When the etch step (*Ge)(*GeH)(*Si)Si(OH) + HF(g) + HF(g) → (*Ge)(*Si)SiF(OH) + *GeH2 + HF(g) (HF breaking the Si-Ge dimer bond, with a second HF as the proton's relay) on Si0.5Ge0.5(100), with OH on each dimer's Si and H on its Ge, on alternate sides of the row (at the Si that starts bonded to O at 1.66, Si at 2.36, Ge at 2.40 and Ge at 2.46 Å, whose 2.46 Å bond breaks, 1.22 nm² cell) is calculated with transition-state theory on RPBE//r2SCAN+rVV10 (remark: r2SCAN+rVV10 missed its lab check on barriers; a higher saddle may lie on the way; one random arrangement of the alloy), the base-10 logarithm of the first-order rate constant in s⁻¹ for reaction of the adsorbed reactant at 25 °C is -9.5, the base-10 logarithm of the first-order rate constant in s⁻¹ for reaction of the adsorbed reactant at 250 °C is 0.0 and the base-10 logarithm of the first-order rate constant in s⁻¹ for reaction of the adsorbed reactant at 600 °C is 5.1.
We ran transition-state theory on HSE06-D3(BJ)//r2SCAN+rVV10 with a ωB97M-V cluster correction on the etch step (*N)3Si(NH2) + HF(g) + NH3(g) → (*N)3SiF + NH3(g) + NH3(g) (HF replacing NH2, with NH3 as the proton's relay) on NH₂/NH-terminated β-Si₃N₄(101̄0) (4.5 NH₂/nm², 4.5 NH/nm²) (1.32 nm² surface cell) (remark: r2SCAN+rVV10 missed its lab check on barriers) and found that its base-10 logarithm of the first-order rate constant in s⁻¹ for reaction of the adsorbed reactant at 25 °C is 0.7, its base-10 logarithm of the first-order rate constant in s⁻¹ for reaction of the adsorbed reactant at 250 °C is 6.5 and its base-10 logarithm of the first-order rate constant in s⁻¹ for reaction of the adsorbed reactant at 600 °C is 9.7.
When the reaction O-AlH2(NMe3)* + H2O → O-AlH(OH)(NMe3)* + H2 (co-reactant's ligand exchange; following O-H* + AlH3(NMe3) → O-AlH2(NMe3)* + H2; the grafted Al is bonded to one O of the surface) on α-cristobalite SiO₂(101) with a single-silanol surface concentration of 4.9 × 10¹⁴ cm⁻² (1.63 nm² supercell) is calculated with transition-state theory on RPBE//r2SCAN+rVV10 (remark: r2SCAN+rVV10 missed its lab check on barriers; a higher saddle may lie on the way), the log10 of the first-order rate constant in s⁻¹ for barrier crossing from the adsorbed state at 300 °C is 6.3 and the log10 of the first-order rate constant in s⁻¹ for barrier crossing from the adsorbed state at 400 °C is 7.0.
We ran transition-state theory on HSE06-D3(BJ)//r2SCAN+rVV10 on the etch step (*Ge)2(*GeH)Ge(OH) + HF(g) + HF(g) → (*Ge)2(*GeH)GeF + HF(g) + H2O(g) (HF replacing OH, with a second HF as the proton's relay) on slab of Ge(100)-(2×1) with one OH and one H bonded to every dimer, OH lining one side of the row and H the other (at the Ge coordinated before reaction to one O (1.80 Å) and three Ge (2.44, 2.45, 2.52 Å), the 1.80 Å bond breaking, 1.28 nm² cell) (remark: r2SCAN+rVV10 missed its lab check on barriers; the products lie above the transition state) and found that its base-10 logarithm of the first-order rate constant in s⁻¹ for reaction of the adsorbed reactant at 25 °C is 0.4, its base-10 logarithm of the first-order rate constant in s⁻¹ for reaction of the adsorbed reactant at 250 °C is 5.9 and its base-10 logarithm of the first-order rate constant in s⁻¹ for reaction of the adsorbed reactant at 600 °C is 8.9.
We ran transition-state theory on r2SCAN+rVV10 on the reaction Si4H10(g) → Si2H5* + Si2H5* (dissociative adsorption; Si2H5 goes to the Si rest atom and Si2H5 to the Si adatom) at an adatom and the nearest rest atom (bare Si and bare Si) on clean Si(111)-2x2, adatom model (1.54 nm² surface cell) (remark: this method missed its lab check on barriers) and found that its log₁₀ of the first-order rate constant for reaction from the adsorbed state, in s⁻¹, at 400 °C is 10.0, its log₁₀ of the first-order rate constant for reaction from the adsorbed state, in s⁻¹, at 600 °C is 10.5, its log₁₀ of the first-order rate constant for reaction from the adsorbed state, in s⁻¹, at 800 °C is 10.9 and its log₁₀ of the first-order rate constant for reaction from the adsorbed state, in s⁻¹, at 1000 °C is 11.1.
When the reaction O-H* + SiH(NMe2)3 → O-SiH(NMe2)2* + HNMe2 (first ligand exchange) on hydroxylated α-Al2O3(0001), with 5.1 terminal OH and 5.1 bridging OH per nm² (1.37 nm² cell) is calculated with transition-state theory on r2SCAN+rVV10 (remark: this method missed its lab check on barriers; a lower path may exist), the log₁₀ of the first-order rate constant for reaction from the adsorbed state, in s⁻¹, at 100 °C is -0.2, the log₁₀ of the first-order rate constant for reaction from the adsorbed state, in s⁻¹, at 200 °C is 2.5, the log₁₀ of the first-order rate constant for reaction from the adsorbed state, in s⁻¹, at 300 °C is 4.2 and the log₁₀ of the first-order rate constant for reaction from the adsorbed state, in s⁻¹, at 400 °C is 5.5.